ordered Ge<sub>0.375</sub>Si<sub>0.625</sub> in P3m1, under biaxial strain of -1% in the (0001) plane; MACE-MPA-0 (machine-learned potential); energy relative to the unstrained cell: 2.611 meV/atom; mean in-plane stress, positive in tension: -1.971 GPa
Si<sub>2</sub>GeC in Cm, +2% [010] uniaxial strain; MACE-MPA-0 (machine-learned potential) (remark: doubtful: it relaxed to a cell whose proportions differ from the given one's by over 8%); energy relative to the unstrained cell: 1.766 meV/atom; uniaxial stress, positive in tension: 1.841 GPa
AlSb in F-43m, +1.6% biaxial strain in the (001) plane, other dimensions held; PBEsol; energy relative to the unstrained cell: 5.452 meV/atom; mean in-plane stress, positive in tension: 1.810 GPa
AlN, under biaxial strain of +2.4% in the (0001) plane; PET-MAD-S 1.6 (machine-learned potential); energy relative to the unstrained cell: 15.51 meV/atom; mean in-plane stress, positive in tension: 9.515 GPa
ordered In<sub>0.75</sub>Ga<sub>0.25</sub>Te in P3m1, (0001) plane strained biaxially by +2%, remaining dimensions unchanged; LDA; energy relative to the unstrained cell: 6.019 meV/atom; mean in-plane stress, positive in tension: 1.391 GPa
Sn<sub>3</sub>InAu in Cc, (100) plane strained biaxially by +1%, remaining dimensions unchanged; revPBE (remark: doubtful); energy relative to the unstrained cell: 1.761 meV/atom
MnP-type PtGe in Pnma, shear strain of +2.4% between the [001] and [100] directions; PET-OMAD-S (machine-learned potential); energy relative to the unstrained cell: 2.177 meV/atom; shear stress: 1.830 GPa
ordered In<sub>0.5</sub>Ga<sub>0.5</sub>Te in I222, +2% strain along the [100] axis, no transverse cell relaxation; PBE; energy relative to the unstrained cell: 1.816 meV/atom; uniaxial stress, positive in tension: 1.068 GPa
Y<sub>2</sub>GeSiO<sub>7</sub> in Cm, under biaxial strain of +1% in the (001) plane; MACE-MPA-0 (machine-learned potential); energy relative to the unstrained cell: 1.442 meV/atom; mean in-plane stress, positive in tension: 1.678 GPa
ordered MoSe<sub>0.5</sub>S<sub>1.5</sub>, isolated sheet, uniaxially strained by -1.2% along a shortest lattice vector; Stillinger-Weber (force field); energy relative to the unstrained cell: 1.271 meV/atom; uniaxial stress, positive in tension: -1.179 N/m
LiF<sub>2</sub>H in R-3m, under biaxial strain of +2% in the (0001) plane; SCAN; energy relative to the unstrained cell: 1.001 meV/atom; mean in-plane stress, positive in tension: 1.770 GPa
Ti2Ru3RhAl2 in P4/mmm, +2% biaxial strain in the (001) plane, other dimensions held; PET-OMAD-S (machine-learned potential); energy relative to the unstrained cell: 15.78 meV/atom; mean in-plane stress, positive in tension: 8.838 GPa